Crystal  Space group  System  Functional  Result
rhombohedral C2MgO6Rb2  R-3m  -  PET-OMAD-S+D3(BJ) (machine-learned potential)  bulk elastic modulus 62 GPa
TiNb2MoN4  Pmm2  -  PET-OMAD-S (machine-learned potential)  VRH shear modulus G 168.4 GPa; E_Hill 425.1 GPa; Hill-averaged Poisson ratio 0.263; polycrystalline longitudinal sound velocity 8.069 km s⁻¹; transverse sound velocity vt of the polycrystalline aggregate 4.579 km s⁻¹; Debye temperature ΘD from the average sound velocity 704.3 K
In2Al2GaP4As  Imm2  -  PET-OMat-S+D3(BJ) (machine-learned potential)  average volume per atom 22.6 Å³ per atom
Ba3Y4O9  R-3  -  r2SCAN  average volume per atom 17.1 Å³ per atom
triclinic Cl5H2In  P1  -  HSE06+D3(BJ)  softest optical mode frequency at q = 0 (negative if unstable) 46.03 cm-1
trigonal C2Y3  P-3m1  -  HSE06  calculated VBM–CBM gap 0.00 eV
Li2InCl3  Immm  -  r2SCAN  harmonic average of the effective mass of holes over crystal directions 0.755 m0
Ca3Zn2Ga  P4/mmm  -  r2SCAN+SOC  DOS within ~0.2 eV of EF 0.484 states/eV per atom
orthorhombic Sc2Se2Te  Immm  pressure: 1 GPa  r2SCAN  length of lattice vector a 3.963 angstrom; unit cell dimension b 5.355 angstrom; cell length c 12.52 angstrom; ρ 4.695 g/cm^3; mean nearest-neighbour (NN) spacing 2.728 angstrom; shortest bond length from Sc to its first coordination sphere 2.686 angstrom
tetragonal Hg2MgTe5Zn2  I-4m2  -  PET-MAD-S 1.6 (machine-learned potential)  bulk elastic modulus 41 GPa
orthorhombic Se2TeZn3  Imm2  -  DD-r2SCANH  calculated lowest direct bandgap 2.408 eV
CdCuOS  P4/nmm  +0.75% biaxial strain in the (100) plane  SevenNet-0 (machine-learned potential)  softest optical mode frequency at q = 0 (negative if unstable) 37.37 cm-1